DFT results

Formula & Symmetry & Case & Theory & Result \\
\hline
Mg2GeO4 & Imma & at 600 K & r2SCAN meta-GGA & phonon frequency at which cumulative κ$_{lat}$ reaches 50% of the total 86 1/cm; phonon frequency at which cumulative κ$_{lat}$ reaches 90% of the total 269 1/cm \\
perovskite GdScO$_{3}$ & - & Sc 2p3/2 core-level photoemission & HSE06 hybrid DFT & BE relative to the VBM 397.33 eV \\